Computed values

At the PET-OMAD-S (machine-learned potential) level, Li8S3O [Pm-3m] (remark: doubtful: the cell and its end members may not have kept one structure) shows an energy of mixing ΔE_mix (reference states: Li2O and Li2S, both in space group Fm-3m) of 77.14 meV atom⁻¹.